Simulation summary

r2SCAN meta-GGA gives RuAcAsH in No. 129 a normalized first moment of the occupied As 4s projected density of states about E_F of -11.93 eV, an occupation n_4p per As atom of 3.4, a normalized first moment of the occupied As 4p projected density of states about E_F of -4.33 eV, an occupation n_1s per H atom of 1.1 and a normalized first moment of the occupied H 1s projected density of states about E_F of -4.39 eV.
r2SCAN+rVV10 predicts that B2 cerium monotelluride has a normalized first moment of the occupied Te 5p projected density of states about E_F of -3.61 eV.
r2SCAN meta-GGA gives InTa5S8 in C2/m a normalized first moment of the occupied S 3p projected density of states about E_F of -4.83 eV.
r2SCAN meta-GGA gives W₂Y₄Ge₃C₃ in No. 15 a normalized first moment of the occupied Ge 4p projected density of states about E_F of -3.31 eV, an occupation n_2p per C atom of 3.2 and a normalized first moment of the occupied C 2p projected density of states about E_F of -3.59 eV.
r2SCAN+rVV10 predicts that SbTeSe in No. 12 has a normalized first moment of the occupied Te 5p projected density of states about E_F of -2.61 eV, an occupation n_4p per Se atom of 4.4 and a normalized first moment of the occupied Se 4p projected density of states about E_F of -2.69 eV.
r2SCAN meta-GGA gives Y2Co2Ge2C in C2/m a normalized first moment of the occupied Ge 4p projected density of states about E_F of -3.27 eV, an occupation n_2p per C atom of 3.2 and a normalized first moment of the occupied C 2p projected density of states about E_F of -4.25 eV.
r2SCAN meta-GGA predicts that KEuFe4P4 in P4/mmm has a normalized first moment of the occupied Fe 3d projected density of states about E_F of -2.55 eV, an occupation n_3p per P atom of 3.9 and a normalized first moment of the occupied P 3p projected density of states about E_F of -3.64 eV.
r2SCAN meta-GGA gives NiPa₂C₂ in No. 139 a normalized first moment of the occupied C 2p projected density of states about E_F of -2.97 eV.